Computed values

GeSi9C2 (Pmm2, orthorhombic), [100] axis strained uniaxially by +2.4%
functional: GFN1-xTB (tight binding)
V/N: 18.1 Å3/atom

SrZnSi (P63/mmc, hexagonal)
functional: HSE
V/N: 24.1 Å3/atom

Ca2MgRu2 (Immm, orthorhombic)
functional: GGA-PBEsol
remark: without LO-TO splitting
highest-frequency Γ mode without LO–TO splitting: 332 cm^-1

Zr3PtS3Se5 (P3m1)
functional: DFT-LDA
remark: doubtful: it includes the strain energy of another functional's geometry
enthalpy of formation: -1.27 eV per atom

ScGa2AlN4 (P-42m, tetragonal)
functional: PBEsol on HSE06 bands + spin-orbit coupling
electron mobility averaged over all directions at 300 K: 964.7 cm²/Vs
electron mobility perpendicular to the c axis at 300 K: 1017 cm²/Vs
μ_e along c at 300 K: 860.0 cm²/Vs
average in-plane electron mobility at 300 K (strain plane): 938.5 cm²/Vs
cross-plane electron mobility (normal to the strained plane, 300 K): 1017 cm²/Vs

Ti3HfCu2 (P4/mmm, tetragonal)
functional: PBEsol+SOC
net magnetization: 0.19 μB/atom

CsLi2F3 (I4/mmm, tetragonal)
functional: DD-r2SCANH+SOC
calculated E_gap: 12.20 eV

AsCl2Br (P1, triclinic), pressure: 4 GPa
functional: DFT-LDA
lowest zone-center optical phonon frequency (negative if imaginary): 77.95 cm^-1

CoRhIn2O8 (P-1, triclinic)
functional: GGA-PBEsol
remark: doubtful
enthalpy of formation: -1.01 eV per atom

Sr2BiSbO6 (R-3, rhombohedral), pressure: 8 GPa
functional: GGA-PBEsol
static k value: 26.5

Cu3VS3Se (R3m)
functional: r2SCAN+SOC
enthalpy of formation: -0.70 eV per atom

Zr8Se3S (Imm2, orthorhombic)
functional: r²SCAN
mass density: 6.408 g/cm3
⟨d_NN⟩: 2.734 Å
a: 3.493 Å
b: 24.45 Å
c: 6.061 Å
mean S–neighbor distance (6 nearest neighbors): 2.696 Å

MgCd2ZnTe4 (R3m)
functional: SevenNet-l3i5+D3(BJ) (machine-learned potential)
lowest zone-center optical phonon frequency (negative if imaginary): 22.33 cm^-1

Ag5Ge (C2/m, monoclinic)
functional: BLYP
electronic density of states near the Fermi level (within about 0.2 eV): 0.330 states/eV per atom

YPdAs (Pnma, orthorhombic)
functional: GGA-PBEsol
B_0: 122 GPa

Sr3Al2O6 (I4/mmm, tetragonal)
functional: GGA-PBEsol
long-wavelength refractive index n_∞ averaged over polarisation directions: 1.932
extraordinary minus ordinary refractive index: 0.018
observed: Sr3Al2O6 (phase not stated): refractive index 1.728 (at 589 nm)